When MgCu2 in Fd-3m is calculated with DFT-LDA, the density of states within about 0.2 eV of the Fermi energy is 0.405 states/eV per atom.
We ran WC on NbBSn2 in No. 160 and found that its density of states within about 0.2 eV of the Fermi energy is 0.482 states/eV per atom and its Fermi-surface average of vF is 4.896 10⁵ m/s.
We ran optB86b-vdW on β-MnO2 in P42/mnm (at 5 GPa) (remark: doubtful) and found that its density of states within about 0.2 eV of the Fermi energy is 0.175 states/eV per atom and its spin polarization P close to the Fermi level is 46.96 %.
We ran DFT-LDA on TaMo5 in No. 10 and found that its density of states within about 0.2 eV of the Fermi energy is 0.512 states/eV per atom.
We ran DFT-LDA on GeMo2SnTe6 in No. 146 ((0001) in-plane biaxial strain of -1%) and found that its density of states within about 0.2 eV of the Fermi energy is 1.328 states/eV per atom and its maximum site-projected spin moment is 0.000 μB.
We ran GGA-PBE on Au2PbPSb in No. 38 and found that its density of states within about 0.2 eV of the Fermi energy is 0.348 states/eV per atom.
We ran MS2 on MnGaSe2Br in No. 10 (remark: not the ground state) and found that its density of states within about 0.2 eV of the Fermi energy is 0.024 states/eV per atom, its spin polarization P close to the Fermi level is 11.17 % and its maximum site-projected spin moment is 4.485 μB.
We ran GGA-PBE on Fe5Co in No. 164 and found that its density of states within about 0.2 eV of the Fermi energy is 1.409 states/eV per atom, its spin polarization P close to the Fermi level is 9.53 % and its maximum site-projected spin moment is 2.178 μB.